First-principles data

Calculations on ScMgPd2Al4 [Amm2] with r²SCAN yield a plasma frequency of 4.65 eV, a rms Fermi velocity of 6.25 ×10⁵ m/s, a resistivity times mean free path of 15.1 ×10⁻¹⁶ Ω m², a lowest plasma frequency of 4.14 eV, a highest plasma frequency of 5.37 eV and a resistivity times mean free path along best axis of 11.9 ×10⁻¹⁶ Ω m².
With r²SCAN+rVV10, we obtain for CaLaY2Se4 [P2/m] a plasma frequency of 4.41 eV, a rms Fermi velocity of 6.69 ×10⁵ m/s, a resistivity times mean free path of 17.7 ×10⁻¹⁶ Ω m², a lowest plasma frequency of 4.20 eV, a highest plasma frequency of 4.72 eV and a resistivity times mean free path along best axis of 15.8 ×10⁻¹⁶ Ω m².
With r²SCAN, we obtain for TaNbPtAu [P4mm] a plasma frequency of 3.39 eV, a rms Fermi velocity of 2.68 ×10⁵ m/s, a resistivity times mean free path of 12.7 ×10⁻¹⁶ Ω m², a lowest plasma frequency of 2.29 eV, a highest plasma frequency of 3.83 eV and a resistivity times mean free path along best axis of 10.2 ×10⁻¹⁶ Ω m².
Calculations on Sc2Pt4Ga3 [C2/m] with r²SCAN yield a plasma frequency of 3.63 eV, a rms Fermi velocity of 5.85 ×10⁵ m/s, a resistivity times mean free path of 22.6 ×10⁻¹⁶ Ω m², a lowest plasma frequency of 2.96 eV, a highest plasma frequency of 4.59 eV and a resistivity times mean free path along best axis of 15.4 ×10⁻¹⁶ Ω m².
Calculations on HfAg2 [I4/mmm] with r²SCAN yield a plasma frequency of 3.62 eV, a rms Fermi velocity of 5.64 ×10⁵ m/s, a resistivity times mean free path of 21.7 ×10⁻¹⁶ Ω m², a lowest plasma frequency of 3.22 eV, a highest plasma frequency of 3.81 eV and a resistivity times mean free path along best axis of 19.3 ×10⁻¹⁶ Ω m².
Calculations on Ag2CuGaF6 [P2_1/c] with r²SCAN yield a plasma frequency of 1.24 eV, a rms Fermi velocity of 1.65 ×10⁵ m/s, a resistivity times mean free path of 96.9 ×10⁻¹⁶ Ω m², a lowest plasma frequency of 1.20 eV, a highest plasma frequency of 1.26 eV and a resistivity times mean free path along best axis of 81.4 ×10⁻¹⁶ Ω m².
With r²SCAN, we obtain for Mn3CoNi12 [P4/mmm] a plasma frequency of 5.24 eV, a rms Fermi velocity of 4.25 ×10⁵ m/s, a resistivity times mean free path of 10.5 ×10⁻¹⁶ Ω m², a lowest plasma frequency of 4.87 eV, a highest plasma frequency of 5.42 eV and a resistivity times mean free path along best axis of 9.18 ×10⁻¹⁶ Ω m².
With r²SCAN, we obtain for Rh3PdSn4 [Pm] a plasma frequency of 4.74 eV, a rms Fermi velocity of 6.26 ×10⁵ m/s, a resistivity times mean free path of 14.9 ×10⁻¹⁶ Ω m², a lowest plasma frequency of 3.04 eV, a highest plasma frequency of 5.92 eV and a resistivity times mean free path along best axis of 9.99 ×10⁻¹⁶ Ω m².
With r²SCAN, we obtain for RuCu4Zn5 [Pmmm] a plasma frequency of 5.68 eV, a rms Fermi velocity of 8.09 ×10⁵ m/s, a resistivity times mean free path of 13.4 ×10⁻¹⁶ Ω m², a lowest plasma frequency of 4.40 eV, a highest plasma frequency of 6.67 eV and a resistivity times mean free path along best axis of 10.1 ×10⁻¹⁶ Ω m².
With r²SCAN, we obtain for YScAu [P-62m] a plasma frequency of 1.87 eV, a rms Fermi velocity of 2.33 ×10⁵ m/s, a resistivity times mean free path of 35.4 ×10⁻¹⁶ Ω m², a lowest plasma frequency of 1.54 eV, a highest plasma frequency of 2.01 eV and a resistivity times mean free path along best axis of 30.7 ×10⁻¹⁶ Ω m².
With r²SCAN, we obtain for Cr3NiP2 [Pmc2_1] a plasma frequency of 1.49 eV, a rms Fermi velocity of 1.45 ×10⁵ m/s, a resistivity times mean free path of 34.6 ×10⁻¹⁶ Ω m², a lowest plasma frequency of 1.33 eV, a highest plasma frequency of 1.68 eV and a resistivity times mean free path along best axis of 28.2 ×10⁻¹⁶ Ω m².
Calculations on TaV [P6_3/mmc] with r²SCAN yield a plasma frequency of 2.12 eV, a rms Fermi velocity of 1.98 ×10⁵ m/s, a resistivity times mean free path of 26.4 ×10⁻¹⁶ Ω m², a lowest plasma frequency of 1.92 eV, a highest plasma frequency of 2.21 eV and a resistivity times mean free path along best axis of 25.3 ×10⁻¹⁶ Ω m².
With r²SCAN, we obtain for ScMg3Co8 [P3m1] a plasma frequency of 4.43 eV, a rms Fermi velocity of 3.71 ×10⁵ m/s, a resistivity times mean free path of 11.5 ×10⁻¹⁶ Ω m², a lowest plasma frequency of 4.15 eV, a highest plasma frequency of 4.56 eV and a resistivity times mean free path along best axis of 10.6 ×10⁻¹⁶ Ω m².
With r²SCAN, we obtain for Ca2Ni12Cu5 [R-3m] a plasma frequency of 3.17 eV, a rms Fermi velocity of 2.02 ×10⁵ m/s, a resistivity times mean free path of 15.5 ×10⁻¹⁶ Ω m², a lowest plasma frequency of 2.90 eV, a highest plasma frequency of 3.30 eV and a resistivity times mean free path along best axis of 15.0 ×10⁻¹⁶ Ω m².
With r²SCAN, we obtain for NiTi4S8 [R-3m] a plasma frequency of 1.89 eV, a rms Fermi velocity of 2.35 ×10⁵ m/s, a resistivity times mean free path of 35.3 ×10⁻¹⁶ Ω m², a lowest plasma frequency of 1.26 eV, a highest plasma frequency of 2.14 eV and a resistivity times mean free path along best axis of 28.2 ×10⁻¹⁶ Ω m².
With r²SCAN, we obtain for Ru5Rh3 [Pmm2] a plasma frequency of 6.58 eV, a rms Fermi velocity of 4.93 ×10⁵ m/s, a resistivity times mean free path of 6.02 ×10⁻¹⁶ Ω m², a lowest plasma frequency of 5.83 eV, a highest plasma frequency of 7.40 eV and a resistivity times mean free path along best axis of 4.88 ×10⁻¹⁶ Ω m².
With r²SCAN, we obtain for ScPd4Ag [C2/m] a plasma frequency of 4.40 eV, a rms Fermi velocity of 5.73 ×10⁵ m/s, a resistivity times mean free path of 16.1 ×10⁻¹⁶ Ω m², a lowest plasma frequency of 3.47 eV, a highest plasma frequency of 5.20 eV and a resistivity times mean free path along best axis of 12.1 ×10⁻¹⁶ Ω m².
Calculations on Nd5Tl3 [I4/mcm] with r²SCAN yield a plasma frequency of 1.95 eV, a rms Fermi velocity of 2.68 ×10⁵ m/s, a resistivity times mean free path of 39.7 ×10⁻¹⁶ Ω m², a lowest plasma frequency of 1.38 eV, a highest plasma frequency of 2.75 eV and a resistivity times mean free path along best axis of 23.6 ×10⁻¹⁶ Ω m².
With r²SCAN, we obtain for Ni2Al2Si [P-3m1] a plasma frequency of 5.41 eV, a rms Fermi velocity of 7.81 ×10⁵ m/s, a resistivity times mean free path of 13.7 ×10⁻¹⁶ Ω m², a lowest plasma frequency of 3.73 eV, a highest plasma frequency of 6.08 eV and a resistivity times mean free path along best axis of 10.9 ×10⁻¹⁶ Ω m².
With r²SCAN, we obtain for PdCuAuZn [F-43m] a plasma frequency of 8.17 eV, a rms Fermi velocity of 10.7 ×10⁵ m/s and a resistivity times mean free path of 7.93 ×10⁻¹⁶ Ω m².
With r²SCAN, we obtain for Ba2RhAu3Sn4 [P-4m2] a plasma frequency of 4.38 eV, a rms Fermi velocity of 5.89 ×10⁵ m/s, a resistivity times mean free path of 16.7 ×10⁻¹⁶ Ω m², a lowest plasma frequency of 2.77 eV, a highest plasma frequency of 5.00 eV and a resistivity times mean free path along best axis of 12.6 ×10⁻¹⁶ Ω m².
Calculations on CaCuSi [P-6m2] with r²SCAN yield a plasma frequency of 5.32 eV, a rms Fermi velocity of 6.92 ×10⁵ m/s, a resistivity times mean free path of 13.0 ×10⁻¹⁶ Ω m², a lowest plasma frequency of 3.84 eV, a highest plasma frequency of 5.92 eV and a resistivity times mean free path along best axis of 11.5 ×10⁻¹⁶ Ω m².
With r²SCAN, we obtain for ZrMo2 [P6_3/mmc] a plasma frequency of 4.35 eV, a rms Fermi velocity of 5.18 ×10⁵ m/s, a resistivity times mean free path of 14.1 ×10⁻¹⁶ Ω m², a lowest plasma frequency of 4.28 eV, a highest plasma frequency of 4.48 eV and a resistivity times mean free path along best axis of 13.7 ×10⁻¹⁶ Ω m².
Calculations on YPd4Al3 [R-3m] with r²SCAN yield a plasma frequency of 5.34 eV, a rms Fermi velocity of 7.54 ×10⁵ m/s, a resistivity times mean free path of 13.8 ×10⁻¹⁶ Ω m², a lowest plasma frequency of 4.47 eV, a highest plasma frequency of 5.73 eV and a resistivity times mean free path along best axis of 12.2 ×10⁻¹⁶ Ω m².